Compound & Symmetry & System & Functional & Remark & Surface energy [J/m2] \\
\hline
LiSe$_2$Tl(110) surface & I$\bar{4}$2d & - & r2SCAN meta-GGA & - & 0.4 \\
Li$_4$O$_5$W(311) surface & C2/c & - & r2SCAN meta-GGA & - & 0.7 \\
L10 AuCu(201) surface & P4/mmm & - & r2SCAN meta-GGA & perhaps lowered by a distortion & 1.3 \\
Lu4Al2O9 & P21/c & (20-1) surface & r2SCAN meta-GGA & - & 1.4 \\